Simulation summary

rhombohedral Zn5TeSe4 (space group R3m, rhombohedral), CB electrons by r2SCAN with spin–orbit coupling (remark: The undoped crystal's own electrons and holes change the coefficient by 10 μV/K or more up to 10¹⁸ per cm³ at 900 K, and the second set's often at heavier doping and lower temperature too. Those values hang on the gap, and on giving electrons and holes the same relaxation time. r2SCAN usually makes a gap too narrow. HSE06 gives these bands a gap of 1.17 eV) → Seebeck coefficient (1e+18 cm⁻³ doping, 300 K) -230 μV/K, Seebeck coefficient (1e+19 cm⁻³ doping, 300 K) -81 μV/K, Seebeck coefficient (1e+20 cm⁻³ doping, 300 K) -23 μV/K
Ca3MoO6 (space group P21/c), at 300 K by r²SCAN → 3rd-order/2nd-order force ratio in percent for thermal displacements with classical statistics 16, percentage share of four-phonon interactions in the scattering of heat-conducting phonons 21, tunnelling contribution as a percentage of thermal conductivity 32
hexagonal BaSn3 (space group P6_3/mmc, hexagonal) by r²SCAN → temperature coefficient of resistivity at 300 K 0.34 % per K, electrical resistivity at 77 K 9.7 μΩ-cm, ρ_wire (8 nm, 300 K, best of three axes) 21 μΩ-cm, current-weighted average electron MFP ⟨ℓ⟩ at 300 K 4.9 nm, τ_Drude (300 K) 4.2 fs, κ_el at 300 K from the Wiedemann–Franz relation 17 W/(m K)
monoclinic SrZrSiO5 (space group C2/c, monoclinic), CB electrons by HSE06 with spin–orbit coupling → Seebeck coefficient (1e+18 cm⁻³ doping, 300 K) -527 μV/K, Seebeck coefficient (1e+19 cm⁻³ doping, 300 K) -331 μV/K, Seebeck coefficient (1e+20 cm⁻³ doping, 300 K) -153 μV/K, Seebeck coefficient (1e+21 cm⁻³ doping, 300 K) -59 μV/K